DFT results

Calculations on a (10-10) slab of kotulskite (palladium monotelluride) [P63/mmc] (7.2 Å thick) with HSE (remark: doubtful) yield a work function of 4.90 eV.

Calculations on the (100) surface of GdPd2Si [Pnma] (11.0 Å film) with GGA-PBEsol yield a work function of 4.51 eV.

With SevenNet-l3i5 (machine-learned potential), we obtain for orthorhombic Ni2AlSi3 (nickel aluminum silicide) [C2221] a volume of 13.3 Å³ per atom.

Calculations on a (110) slab of tetragonal V-Au compound V2Au3 [P4/nmm] (4.6 Å thick) with GGA-PBEsol (remark: not the ground state) yield a surface energy of 1.37 J/m².

Calculations on orthorhombic Ni-Fe-Cu compound Ni3Fe3Cu2 [Cmmm] with GGA-PBEsol yield a computed band gap of 0.00 eV.

With r2SCAN+SOC, we obtain for the Bi_Te defect in monoclinic Mo2 Re1 S5 Te1 [Cm] (1 out of 4) (remark: doubtful: it includes the strain energy of another functional's geometry) a substitution energy of 0.02 eV.

With r2SCAN+D3(BJ), we obtain for triclinic Pd-Cd-Ga compound Pd8CdGa3 [P1] a density of states within about 0.4 eV of the Fermi level of 0.290 states/eV per atom and an energy of mixing from Pd2Cd and Pd2Ga in the C2/m structure of 1.029 meV/atom.

Calculations on the Sb_Pb defect (site 3 of 3) in trigonal Pb3Hf2SnO9 (lead hafnium tin oxide) [P3m1] (1 out of 9) with HSE yield a computed widest gap near the Fermi level of 4.067 eV and a computed gap between filled and empty levels of 0.000 eV.

With HSE, we obtain for cubic Sc-Hf-Ru-Co compound ScHfRuCo [F-43m] (remark: doubtful: it includes the strain energy of another functional's geometry) a formation energy of -0.58 eV per atom.

Calculations on a (100) film of LaAgAsF (about 8 Å thick (on the ordered crystal's own axes), with Br for the outermost F) with GGA-PBEsol yield a work function of 4.25 eV.

With LDA, we obtain for VMoNi8 [P4/m] (remark: doubtful: it includes the strain energy of another functional's geometry) an energy of mixing from MoNi4 and VNi4 in the I4/m structure of 0.973 meV/atom.

Calculations on As substituting for Se in a sheet of Th2S2SeH2 (1 in 4) with rMS-RPBEl yield a net spin moment of the cell of 1 μB and a largest spin moment on one atom of 0.200 μB.